DFT results

Ir on the Ga site in GaAl7N8 (Cm, No. 8) (alloy with ordered site occupancies) was studied in HSE06, where its maximum stable charge state equals 2 e. The reaction O-GaEt(OH)* + H2O → O-Ga(OH)2* + C2H6 (co-reactant's ligand exchange; following O-H* + GaEt3 → O-GaEt2* + C2H6 and then O-GaEt2* + H2O → O-GaEt(OH)* + C2H6; the grafted Ga is bonded to one O and one OH of the surface) on α-cristobalite SiO2(101) with 4.9 single silanols per nm² (1.63 nm² cell) was studied in r²SCAN+rVV10 (remark: includes a rearrangement of the surface), where its ΔZPE_ads (pre-reaction state) equals 0.13 eV. Bi on Mo's site in free-standing monolayer 2H-MoSe2 was studied in r²SCAN+rVV10 + SOC (remark: such values missed their lab check), where its (2-/-) charge transition level above the VBM equals 1.84 eV, its (2-/-) charge transition level below the CBM equals -0.38 eV and its (-1/-2) charge transition level relative to the vacuum level equals -3.64 eV. Within HSE06, In on the Dy site in Dy2O3 (dysprosium oxide) (Ia-3, No. 206) (8a site, CN = 6 (O), d_avg = 2.28 Å) (remark: a charge may not be stable; a further charge may be stable) is found to have a maximum stable charge state of 0.00 e. Within r²SCAN with semicore states, a Zn atom (bonded to 4 O at 1.95 to 1.98 Å) in In-Zn-O in the amorphous phase (In:Zn at. ratio 1:3) (quenched sample no. 5, free of defects) (remark: such values missed their lab check; a learned potential made the glass) is found to have a ⁶⁷Zn NMR quadrupolar coupling parameter C_Q of -11.0 MHz. Within PBEsol on r²SCAN geometries, Sn diffusing by the vacancy mechanism in TiB2 (titanium diboride) (P6/mmm, No. 191) (occupying the Ti lattice site, associated with a missing Ti atom) (remark: not checked against measurements; may not be converged with the cell's size) is found to have a solute–vacancy binding enthalpy at 0 K (positive when the pair is bound) of 0.56 eV. The ligand transfer F* + AlCl2(CH3) → Cl* + AlFCl(CH3), which hands Cl to a top Ga atom (originally bonded to 3 F and 2 O) on fluorinated β-Ga2O3(010) with 11.6 F/nm² (1.37 nm² surface cell) was studied in ωB97M-V//r²SCAN+rVV10 (remark: r2SCAN+rVV10 missed its lab check on barriers; a higher saddle may lie on the way; a lower path may exist; a more strongly bound state lies off this path; the surface is metastable, as it has a lower form), where its overall energy barrier, desorption included (largest energy rise from any state to any later state) equals 1.92 eV. Within LDA on r²SCAN+rVV10 geometries, an unsupported (101) nanosheet comprising 6 cationic layers of t-ZrO2 (P42/nmc) (indexed on a 3.6 × 3.6 × 5.2 Å cell, with 2 H2O taken up on each face, doped with 2 Gd for Zr and 1 O vacancy per 45 Å² cell, dopants in the outermost cation layer) (remark: not checked against measurements) is found to have an energy of solution of bixbyite Gd2O3 with formation of monoclinic ZrO2 of -0.867 eV per Gd. The band of the symmetric Mo-O stretch of O bonded to Mo and Ru (one mode per cell) at the reacting site before the step MoO2Cl* → MoO2* + Cl* (earlier: MoO2Cl2 dissociates at its bond to Cl) on bare Ru(0001) (1.0 nm² cell) was studied in r²SCAN+rVV10 (remark: such values missed their lab check in r2SCAN+rVV10), where its ν̃_harm equals 787 cm-1. Sn on Hf's site next to interstitial N in monoclinic HfO2 (P21/c) (charge 0, spin 1/2, about C1 symmetry, nucleus: Hf with 6 O at 2.03 to 2.23 Å and 1 N at 2.41 Å, 2.41 Å from the atom with the most spin) was studied in HSE06, where its ∫(ρ↑ − ρ↓) dV over the atom's Voronoi cell equals 0.026 electrons, its atomic s spin population ρ_s (PAW sphere) equals 0.001 electrons, its PAW-sphere p spin population of the atom equals 0.003 electrons and its atomic d spin population ρ_d (PAW sphere) equals 0.017 electrons. A surface Si atom (bonded to 2 O and N, and to O of the adsorbate; 1.8 Å below the adsorbate-free surface's top heavy atom) beside the adsorbed product of the step NH2* + H2O2 → OOH* + NH3 on amorphous Si2N2O terminated with 1.7 NH2, 3.4 OH and 3.4 NH per nm² (surface concentration Γ = 0.85 nm⁻²) was studied in r²SCAN on r²SCAN+rVV10 geometries (remark: one small patch, and a learned potential made the glass; the surface is metastable, as it has a lower form; the product may have lower forms), where its initial-state Bader charge of Si (no core hole) equals 3.18 e and its Q_Bader of Si (final state, incl. core-hole charge) equals 3.35 e. Rh on the Mg site in MgZnSe2 (P-4m2, No. 115) (alloy with ordered site occupancies) was studied in r²SCAN+rVV10 with HSE06 band edges, where its ZPL position for electron capture by a center of charge +1 equals 2.15 eV, its relaxation energy for electron capture in charge state +1 equals 0.34 eV, its mean phonon energy E_ph for capture of an electron by the +1 charge state equals 24 meV, its Huang–Rhys factor S (lower bound, electron capture, q = +1) equals 14.2, its classical CC-diagram barrier to nonradiative electron trapping by a defect of charge +1 equals 2.43 eV and its PL band width W(300 K) for electron capture by the +1 state equals 0.32 eV. The band of the bend of CH bonded to three Si (mixed with the antisymmetric Si-C stretch of CH bonded to three Si; 4 modes per cell) at the reacting site before the step H* + H* → H2(g) (at two neighbouring atoms of a step's edge (C-H and C-H); with very narrow terraces) on H-covered 4H-SiC(0001) with bilayer steps (2.6 nm² cell) was studied in r²SCAN+rVV10, where its ω_harm (lowest mode of the band) equals 947 cm-1, its upper end of the band's harmonic frequency range equals 983 cm-1, its ν̃_harm (E ⊥ surface) equals 983 cm-1 and its harmonic wavenumber for an electric field parallel to the surface equals 955 cm-1. the reaction Sc(acac)3* → Sc(acac)2* + acac* on Al/Sc-terminated Al3Sc(111) precovered with 3.4 C2H5 per nm² (2.03 nm² cell, acac: acetylacetonate) was studied in harmonic transition-state theory on RPBE//rev-vdW-DF2 (remark: the layer rearranges into a higher form than its reference, and a lower one may exist; DFT didn't follow the whole path; may be too fast, as any rise to the separated fragments isn't counted; the reactant is unbound in this method, so this means little), where its log₁₀ of the forward rate constant k_f (s⁻¹) at 200 °C equals 8.9, its log₁₀ of the forward rate constant k_f (s⁻¹) at 300 °C equals 9.7 and its log₁₀ of the forward rate constant k_f (s⁻¹) at 400 °C equals 10.3. Within PBEsol, amorphous Co20Si80 (melt-quenched, begun with parallel moments) (remark: not fully relaxed; a learned potential made the glass) is found to have an approximate cobalt share of the summed partial densities of states at the Fermi energy of 61 % and an approximate silicon share of the summed partial densities of states at the Fermi energy of 39 %. Within r²SCAN+rVV10, the band of the rock of CH3 bonded to N (the 3rd highest in wavenumber of 3 such; one mode per cell) at the reacting site after the step SiMe3(NMe2) → SiMe3* + NMe2* on Rh(111) (clean) (cell area 1.0 nm²) (remark: not checked against measurements; the product may have lower forms) is found to have an IR intensity per cell with the field normal to the surface of 0.0 km/mol. Within LAK with a full core hole on r²SCAN geometries, an O atom (neighbours Ga at 1.90 Å (which has 6 O), In at 2.15 Å (5 O), In at 2.29 Å (6 O)) in In-Ga-O in the amorphous phase (In:Ga at. ratio 3:1) (defect-free, melt-quenched sample 6, broadened by 1 eV, energy scale aligned to the experimental peak of ZnO) (remark: such values missed their lab check; a learned potential made the glass) is found to have an O K-edge absorption threshold (taken at a cross-section of 0.25 Mb) of 530.81 eV, an intensity-weighted mean energy of the O K-edge absorption (528–548 eV) of 538.40 eV, an energy of the 1st of 4 peaks in the oxygen K-edge X-ray absorption spectrum of 532.3 eV, an energy position of oxygen K-edge XANES peak 2 of 4 of 534.2 eV, an E_peak (O K-edge absorption, peak 3 of 4) of 539.3 eV and an O K-edge NEXAFS peak position (4th of 4) of 542.5 eV. Within r²SCAN+rVV10, initially clean monoclinic WO3(001) with 5.5 HF per nm² adsorbed (1.08 nm² surface cell) is found to have a mean net atomic charge (Bader) of added H with 1 O neighbours of 0.68 e and an average H–O distance for added H with 1 bonded O neighbours of 1.011 angstrom. Within r2SCAN, an O atom (bonded to 1 In and 3 Ga; 2.77 Å from the defect) at interstitial H (charge -1; as H on metal; nearest metals Ga at 1.6 Å, In at 2.1 Å, Ga at 2.8 Å, Ga at 2.8 Å and Ga at 2.8 Å) in In-Ga-O in the amorphous phase (In:Ga at. ratio 1:2) (remark: not checked against measurements; a learned potential made the glass; usually not the lowest form at this charge; without the cell's charged background, about 0.2 eV higher per unit of positive charge; with the core hole its sign may differ) is found to have an initial-state O 1s binding energy relative to the average for oxygen in the defect-free film of -0.20 eV and an initial-state O 1s core-level binding energy shift relative to the same atom in the defect-free structure of -0.20 eV. Within PBEsol on HSE06 geometries, a defect pair of Ta on the Zr site and H at an interstitial site in monoclinic zirconia (P2_1/c, No. 14) (charge -1, spin 1/2, about C1 symmetry, nucleus: Ta with 1 H at 1.81 Å and 7 O at 2.07 to 2.32 Å, part of the defect and with the most spin) (remark: transition-metal guests' couplings missed their lab check; much of the isotropic part may be the PAW potential's error; the PAW potential made test molecules' isotropic parts too large; the orbital term is left out, and may be large; the isotropic part lacks core polarization) is found to have an A_iso(¹⁸¹Ta) of -259 MHz. Within ωB97M-V//ωB97X-D3(BJ), the gas-phase dissociative electron attachment e⁻ + Ti(NMe2)3(O2CH) → Ti(NMe2)2(O2CH) + NMe2⁻ (remark: not checked against measurements) is found to have an E_th (thermochemical, 0 K) of 2.29 eV. gaseous MoCl5(NiPr2) (name: pentachloro(diisopropylamido)molybdenum) was studied in PBE0-D3(BJ)//ωB97X-D3(BJ) (remark: not checked against measurements; the ion is at best metastable), where its adiabatic ionization energy (rearranged cation) equals 8.32 eV. Within r²SCAN+rVV10, initially bare ZrN(100), after adsorbing 4.8 S per nm² (0.84 nm² cell) (remark: a rebuilt layer, which a real surface needn't reach; from a provisional projection) is found to have an average Zr-N back-bond ICOHP before surface modification (bonds that stay intact, surface Zr that receives 1 added S) of -3.69 eV and an avg. ICOHP (Zr–N back bonds, intact), after modification, surface Zr bound to 1 added S of -3.50 eV. A Zn atom (neighbours O at 1.88, 1.90 and 2.05 Å; nearest metal In at 2.90 Å; 1.92 Å from the defect) at an O vacancy with one H 3.5 Å away (charge 0; as H on metal; the missing O was bonded to 2 In, 1 Ga and 1 Zn; the metals nearest to the vacant site are Zn at 1.9 Å, In at 1.9 Å, Zn at 2.7 Å, In at 2.7 Å and In at 3.5 Å) in In-Ga-Zn oxide (amorphous, 4:1:1 metal atomic ratio) was studied in r2SCAN (remark: a learned potential made the glass; it may ionize in a larger cell; this form is never the stable one in HSE06), where its s contribution to the local spin moment in the PAW sphere equals 0.046 electrons, its atomic p spin population (PAW sphere) equals 0.050 electrons and its n_d↑ − n_d↓ in the atom's PAW sphere equals 0.008 electrons. Within RPBE on r²SCAN geometries, Au on the Si site in ZrSi2 (zirconium disilicide) (Cmcm, No. 63) (lowest of the nonequivalent sites, elemental-reference or zero-vacancy-energy bounds for the rich limits, equilibrium with other compounds disregarded) (remark: not checked against measurements) is found to have a solution energy of Au under Zr-rich conditions, relative to bulk Au of -0.94 eV and a solution energy of Au under Si-rich conditions, relative to bulk Au of -0.11 eV. Within DD-r²SCAN, Pt on the Ge site in rutile germanium dioxide (total magnetization (μB): 1 for q = +1, 0 for q = 0) is found to have a (0/+) charge transition level above the VBM of 0.93 eV and a (0/+) charge transition level below the CBM of 4.07 eV. A Zn atom (neighbours O at 1.89, 2.01 and 2.46 Å; nearest metal Zn at 2.87 Å; 1.51 Å from the defect) with the most spin in its sphere at an O vacancy with one H 2.2 Å away (charge 0; as H on metal; the missing O was bonded to 4 Zn; the metals nearest to the vacant site are Zn at 1.5 Å, Zn at 2.3 Å, Zn at 2.9 Å, Zn at 3.1 Å and Zn at 3.2 Å) in amorphous In-Ga-Zn oxide (In:Ga:Zn = 1:1:4) was studied in r2SCAN (remark: not checked against measurements; a learned potential made the glass; it may ionize in a larger cell; the isotropic part lacks core polarization; this form is never the stable one in HSE06), where its isotropic ⁶⁷Zn hyperfine coupling constant equals 564 MHz, its ⁶⁷Zn hyperfine principal value (smallest in magnitude) equals 554 MHz, its intermediate-magnitude principal value of the ⁶⁷Zn hyperfine tensor equals 556 MHz and its principal value of A(⁶⁷Zn) with the largest magnitude equals 582 MHz. Within HSE06 on r²SCAN geometries, a Zn atom (bonded to 5 O; 3.35 Å from the defect) at an O vacancy (charge 0; the missing O was bonded to 1 In, 1 Ga and 1 Zn; nearest metals Ga at 1.4 Å, Zn at 1.6 Å, In at 2.1 Å, Zn at 3.3 Å and Zn at 3.4 Å) in In-Ga-Zn oxide (amorphous, 5:1:3 metal atomic ratio) (remark: such values missed their lab check; a learned potential made the glass) is found to have a ⁶⁷Zn NMR quadrupolar coupling parameter C_Q of 13.6 MHz. the gas-phase protolysis MoO2(acac)2 + CH3CH(CH3)OH → MoO2(CH3CH(CH3)O)(acac) + Hacac (Hacac: acetylacetone (enol), acac: acetylacetonate) was studied in transition-state theory with Eckart tunneling on PW6B95-D3(BJ)//ωB97X-D3(BJ) (remark: the same calculation in ωB97M-V missed its lab check on rates; overstated, as the saddle lies below the reactants), where its log₁₀[k_∞(100 °C)/(cm³ molec⁻¹ s⁻¹)] equals -14.6, its log₁₀[k_∞(200 °C)/(cm³ molec⁻¹ s⁻¹)] equals -14.9, its log₁₀[k_∞(300 °C)/(cm³ molec⁻¹ s⁻¹)] equals -15.1 and its log₁₀[k_∞(400 °C)/(cm³ molec⁻¹ s⁻¹)] equals -15.2. Within RPBE at r²SCAN's lattice, a defect pair of N on the P site and H at an interstitial site in InP (indium phosphide) (q = 0, C3v) is found to have a bond length r(H–N) at the defect centre (64-site cell, one-point Brillouin-zone sampling) of 1.042 angstrom. Within r²SCAN ΔSCF, substitutional Mn in C (carbon) (Fd-3m, No. 227) (charge -1, atom: C with 3 C at 1.51 Å and 1 Mn at 1.74 Å, 1.7 Å from the defect) (remark: such values missed their lab check; one k-point can split like atoms by about 0.3 eV) is found to have a C 1s core-electron binding energy shift (ΔCEBE) relative to the pristine lattice of -2.87 eV, an initial-state component of the carbon 1s XPS chemical shift, referenced to the defect-free host of -2.70 eV and a final-state contribution to the C 1s core-level shift relative to the perfect crystal of -0.17 eV. CoH(PF3)4 adsorbed on a silicon-terminated CoSi2(111) slab precovered with 5.4 chlorine atoms per nm² (surface cell area 1.49 nm²) was studied in rev-vdW-DF2, where its Bader charge on the adsorbate (net) equals -0.10 e, its change in work function due to adsorption equals -0.07 eV and its ω_max of the adsorbate (harmonic) equals 1924 cm-1.